Fe(SeO4)Cl in P4/nmm by r2SCAN+U -> electron effective mass 12.00 m_e
CrUSe4 in P2/m by r2SCAN+rVV10 -> electron effective mass 5.40 m_e
K3Na3CuBr8 in C2/m by r2SCAN+rVV10 -> electron effective mass 7.40 m_e
C16H20Mo6N6O22Zn in P-1 by r2SCAN+rVV10 -> electron effective mass 2.60 m_e
Cs2LiY(BH4)6 in Fm-3 by r2SCAN meta-GGA -> electron effective mass 1.40 m_e
CsZnNpS3 in Cmcm by r2SCAN+rVV10 -> electron effective mass 0.52 m_e
Ba3Ce2O5Cl2 in I4/mmm by r2SCAN+U -> electron effective mass 0.91 m_e
Ca4MgSi2N6 in Fddd by r2SCAN meta-GGA -> electron effective mass 0.50 m_e
Rb3Tl3CoF8 in R-3m by r2SCAN+U -> electron effective mass 2.10 m_e
RaY2CoO5 in Immm by r2SCAN+U -> electron effective mass 0.78 m_e
I2Cl in C2 by r2SCAN+rVV10 -> electron effective mass 1.10 m_e
potassium tetrafluoroaurate in I4/mcm by r2SCAN meta-GGA -> electron effective mass 4.70 m_e